{"formula": "wurtzite AlN", "sg": "P63mc", "case": "Li on Al's site next to O on N's site, charge +1, spin 1, about Cs symmetry, nucleus: Al with 4 N at 1.87 to 1.89 Å, 1.89 Å from the atom with the most spin, mean of 2 alike, the higher in isotropic coupling's size of 2 such", "xc": "HSE06", "remark": "the isotropic part lacks core polarization", "²⁷Al Fermi contact coupling A_iso [MHz]": -13.4, "²⁷Al anisotropic hyperfine constant b (A∥ = a + 2b) [MHz]": 0.46}